Simulation summary

Task: estimate the r2SCAN+rVV10 result for polar orthorhombic (Pca21) Hf0.5Zr0.5O2 with Ga on 6.25% of the cation sites and compensating vacancies on 1.56% of the O sites ((001) thin film under +2% biaxial strain, one quasirandom Hf15Zr15Ga2O63 supercell).
Answer: effective coordination number (ECN) of Ga 4.6, d_mean(Ga), bond length 1.951 Å, effective coordination number (ECN) of Hf 6.4, d_mean(Hf), bond length 2.134 Å, effective coordination number (ECN) of Zr 6.4 and d_mean(Zr), bond length 2.144 Å

Q: What does optB88-vdW//r2SCAN+rVV10 give for the reaction [CH3O3S]* + HfCp(NMe2)3 → NMe2* + [CH3O3S]Hf(C5H5)(NMe2)2* (HfCp(NMe2)3 = (cyclopentadienyl)tris(dimethylamido)hafnium) at a full inhibitor layer of methanesulfonic acid (bound by MeSO3H + OH* → CH3SO3* + H2O; 4.2 per nm²) on amorphous HfO2 with 6.7 OH per nm² (1.19 nm² cell) (remark: not checked against measurements; in the adsorbed product the ligand only bridges to the surface; one patch of a glass that a learned potential made; other bonds change too)?
A: The final-state energy with products adsorbed, relative to reactants at infinite separation is -0.49 eV.

Task: estimate the a collision-limit estimate on r2SCAN-D4//PBE0-D3(BJ) result for the gas-phase reaction Ti(OMe)4(NMe3) → Ti(OMe)4 + NMe3 (remark: not checked against measurements; at the collision or kT/h limit).
Answer: upper bound on log10(k∞/s⁻¹) at 300 °C 13.1

Task: estimate the B2GP-PLYP-D3(BJ)//ωB97X-D3(BJ) result for the gas-phase dissociative ionization e⁻ + Si(nBu)Cl2 → Si(nBu)Cl + Cl⁺ + 2 e⁻ (remark: not checked against measurements).
Answer: thermochemical threshold at 0 K 16.27 eV

Q: What does ωB97M-V//ωB97X-D3(BJ) give for the gas-phase dissociation RhMe⁻ → Rh⁻ + CH3 (remark: not checked against measurements; an atom's spin-orbit lowering may be too small)?
A: The energy change on dissociation at 0 K is 2.24 eV.

Q: What does r2SCAN+rVV10 give for one Kr atom in borophosphosilicate glass (Si28B6P4O75, B:P:Si = 3:2:14) (guest in the most stable position of one cell, its centre 2.9 Å from the nearest atom of the empty glass, nearest guest–host pair Kr–O at 3.12 Å) (remark: not checked against measurements; the glass is a bond-switching model)?
A: The gas insertion energy E_ins (w.r.t. the free gas, negative for binding) is -0.15 eV and the zero-point vibrational energy (ZPVE) correction to the solution energy is 0.01 eV.

Task: estimate the RPBE//r2SCAN+rVV10 result for the reaction 1/2 Br2(g) → Br(surface) on Mo(110) + 4.8 Br/nm² (adsorbed on the bare surface) (surface area of 0.84 nm² per cell) (remark: r2SCAN+rVV10 missed its lab check).
Answer: avg. reaction energy, zero to current coverage -2.31 eV and average ΔE of reaction over the coverage range from 3.6 per nm² to the present coverage -2.19 eV

Q: What does r2SCAN+rVV10 give for an N atom (bonded to O and N, and to Rh of the surface) of intact adsorbed N2O on clean Rh(111) (1.01 nm⁻² coverage) (remark: at best metastable, as a reacted form is lower)?
A: The N–O bond length is 1.20 Å, the d_N-N is 1.35 Å, the N–Rh bond length to the surface is 1.96 Å and the height z (z = 0 at the top heavy atom of the adsorbate-free surface) is 1.9 Å.

Task: estimate the harmonic transition-state theory on rev-vdW-DF2 result for the dissociation of adsorbed CHNH2 into adsorbed CHNH and adsorbed H on the Si-terminated (021) surface of C49-TiSi2 (indexed with a < c < b) (remark: this method missed its lab check on barriers; the surface itself rearranges).
Answer: base-10 logarithm of the forward reaction rate constant in s⁻¹ at 200 °C 5.0, base-10 logarithm of the forward reaction rate constant in s⁻¹ at 300 °C 6.3, base-10 logarithm of the forward reaction rate constant in s⁻¹ at 400 °C 7.3 and log₁₀(k_−1/s⁻¹), reverse step, per site with θ = 1 for each reacting adsorbate, T = 300 °C 2.8

Q: What does r2SCAN+rVV10 give for a surface O atom (bonded to 3 Ti; 2.0 Å below the surface's top heavy atom; one of 6 alike) of fluorinated anatase TiO2(101), with 5.2 terminal F and 5.2 bridging F per nm²?
A: The shortest O–Ti bond length is 1.93 Å and the O-Ti bond length (max) is 2.00 Å.

Task: estimate the scalar-relativistic r2SCAN result for an isolated pair of neutral Ge and Ag atoms (lowest electronic state found, positive if the Ag end is positive).
Answer: dipole moment μ at an interatomic distance of 0.7 Å -2.16 D, dipole moment μ at an interatomic distance of 0.8 Å -1.71 D, dipole moment μ at an interatomic distance of 0.9 Å -0.71 D, dipole moment μ at an interatomic distance of 1 Å -1.30 D, dipole moment μ at an interatomic distance of 1.1 Å -0.76 D and dipole moment μ at an interatomic distance of 1.2 Å -0.37 D

Q: What does transition-state theory on rev-vdW-DF2//r2SCAN+rVV10 give for the reaction O-[C5H13O2Si]* + Mo(NtBu)2(NMe2)2 → O-Mo(NtBu)2(NMe2)* + [C5H13O2Si]NMe2 (Mo(NtBu)2(NMe2)2 = bis(tert-butylimido)bis(dimethylamido)molybdenum) at a full inhibitor layer of trimethoxy(propyl)silane (bound by Si(nPr)(OMe)3 + H* → SiC5H13O2* + CH4O; 2.8 per nm²) on a-SiO2 (4.1 OH/nm²) (surface cell area 1.45 nm², p = 10 Pa) (remark: not checked against measurements; from a constrained structure, not a true saddle; one patch of a glass that a learned potential made; the slab has a lower form; with estimated vibrations)?
A: The Arrhenius E_a of the reaction from the adsorbed state at 250 °C is 5.05 eV, the log10 of the rate constant from the adsorbed state in s⁻¹ at 250 °C is -40.8 and the log10 of the reactive sticking probability at 250 °C is -54.9.

Task: estimate the r2SCAN+rVV10 result for wurtzite GaN co-doped with Mg (8.33% of cation sites) and Ti (8.33% of cation sites) ((0001) thin film under 0% biaxial strain, one quasirandom Ga40Mg4Ti4N48 supercell).
Answer: effective coordination number (ECN) of Ga 4.0, d_mean(Ga), bond length 1.945 Å, effective coordination number (ECN) of Mg 4.0, d_mean(Mg), bond length 2.045 Å, effective coordination number (ECN) of Ti 4.0 and d_mean(Ti), bond length 1.928 Å

Task: estimate the HSE06 on r2SCAN geometries result for an O atom (bonded to 3 In and 1 Ga; 2.88 Å from the defect) at an O vacancy holding two H (charge 0; as two H on metals; the missing O was bonded to 2 In and 2 Ga; nearest metals Ga at 2.1 Å, In at 2.1 Å, Ga at 2.2 Å, In at 2.5 Å and Ga at 3.3 Å) in amorphous In-Ga oxide (In:Ga = 3:1) (remark: such values missed their lab check; a learned potential made the glass).
Answer: ¹⁷O C_Q 3.77 MHz

Task: estimate the r2SCAN-D4//ωB97X-D3(BJ) result for the reaction IrCl(OH)(g) + e⁻ → Ir(OH)⁺(g) + Cl(g) + 2e⁻ (remark: not checked against measurements).
Answer: thermochemical threshold at 0 K 12.93 eV

Q: What does LAK on r2SCAN geometries give for an O atom (neighbours Zn at 1.95 Å (which has 3 O), Zn at 1.95 Å (4 O), Zn at 1.96 Å (4 O), Zn at 2.18 Å (5 O); 3.51 Å from the defect) at an O vacancy (charge +1; the missing O was bonded to 4 Zn; nearest metals Zn at 2.0 Å, Zn at 2.1 Å, Zn at 2.2 Å, Zn at 3.2 Å and Zn at 3.3 Å) in amorphous indium gallium zinc oxide with an atomic ratio of In:Ga:Zn = 1:1:4 (remark: a learned potential made the glass; this form is never the stable one in HSE06)?
A: The N_s↑ − N_s↓ in the atom's PAW sphere is 0.004 electrons and the p-orbital spin population in the atom's PAW sphere is 0.044 electrons.